First-principles data

r²SCAN gives ScZr₃S₆ (scandium zirconium sulfide) [C2/m] a density of 4.09 g/cm³, an energy above competing phases of 9 meV/atom, a cohesive energy of 5.82 eV/atom and a states at Fermi level of 0.48 per eV per atom. r²SCAN+rVV10 gives Na₂HfSe₃ (sodium hafnium selenide) [C2/c] a density of 5.49 g/cm³, an energy above competing phases of -130 meV/atom and a cohesive energy of 4.37 eV/atom. r²SCAN+rVV10 predicts that Re2Sb4O13 [P21/c] has a density of 5.81 g/cm³, an energy above competing phases of 80 meV/atom and a cohesive energy of 4.94 eV/atom. r²SCAN gives YPd₅Be₂ intermetallic [I4/mmm] a density of 9.35 g/cm³, an energy above competing phases of 36 meV/atom, a cohesive energy of 4.75 eV/atom and a states at Fermi level of 0.27 per eV per atom. r²SCAN+rVV10 gives MgS (magnesium sulfide) [F-43m] a density of 2.08 g/cm³, an energy above competing phases of 58 meV/atom and a cohesive energy of 4.09 eV/atom. Measurements on MgS (Fm-3m) find a density of 2.68 g/cm³ (pycnometry) and a cohesive energy of 185 kcal/mol (six-coordinate structure). r²SCAN gives Mo5Ni3P4 [Pm] a density of 8.45 g/cm³, an energy above competing phases of 82 meV/atom, a cohesive energy of 5.11 eV/atom and a states at Fermi level of 0.62 per eV per atom. r²SCAN predicts that MnSiP [Cmce] has a density of 5.19 g/cm³, an energy above competing phases of 146 meV/atom and a cohesive energy of 3.99 eV/atom. GGA-PBEsol predicts that hexagonal Ta₂N [P-31m] has a density of 15.89 g/cm³ and a states at Fermi level of 0.32 per eV per atom. As measured, Ta2N (hexagonal, P63/mmc) has a density of 15600 kg/m³. r²SCAN gives MgPtGa₂ intermetallic [Fm-3m] a density of 9.48 g/cm³, an energy above competing phases of 295 meV/atom, a cohesive energy of 3.61 eV/atom and a states at Fermi level of 0.47 per eV per atom. r²SCAN gives PtThTe (platinum thorium telluride) [I4/mmm] a density of 11.64 g/cm³, an energy above competing phases of 113 meV/atom, a cohesive energy of 5.89 eV/atom and a states at Fermi level of 0.30 per eV per atom. r²SCAN gives Ag7Sn [Fm-3m] a density of 10.09 g/cm³, an energy above competing phases of 12 meV/atom, a cohesive energy of 2.91 eV/atom and a states at Fermi level of 0.21 per eV per atom. r²SCAN+rVV10 predicts that Tl2Se3Cl2 [C2] has a density of 5.81 g/cm³, an energy above competing phases of 37 meV/atom and a cohesive energy of 2.86 eV/atom.